According to HSE06, a Si vacancy near the interface of SiO2 on 4H-SiC(1-100) (3.7 Å into the 4H-SiC from interface 1, at a site bonded to 4 C) (remark: one site in one model; this method missed its lab check) has a (-1/-2) charge transition level above the VBM of 4H-SiC of 2.28 eV, an E$_{CBM}$ − ε(-1/-2) in 4H-SiC of 0.85 eV, a -1/-2 trap level above the valence band edge of amorphous SiO$_{2}$ of 4.43 eV, an E$_{CBM}$(a-SiO$_{2}$) − ε(-1/-2) of 3.04 eV, a (-2/-3) charge transition level above the VBM of 4H-SiC of 2.86 eV and an E$_{CBM}$ − ε(-2/-3) in 4H-SiC of 0.28 eV.